PbSnSSe [No. 160]
functional: PBE0
calculated largest energy gap near the Fermi level: 0.623 eV
calculated E_gap (HOMO-LUMO): 0.623 eV

SnGeSi12 [No. 160]
functional: r²SCAN
lattice parameter a: 3.915 angstrom
c lattice constant: 67.25 angstrom

(10-10)-oriented TiCo3 surface [No. 194], 10.9 Å film
functional: r²SCAN
remark: doubtful
mean nearest-neighbour (NN) spacing: 2.442 angstrom
film thickness (nucleus to nucleus): 9.879 angstrom
minimum interatomic distance: 2.299 angstrom

InAl3P2As2 [No. 8]
functional: PET-MAD-S 1.6 (machine-learned potential)
E_form: -0.59 eV/atom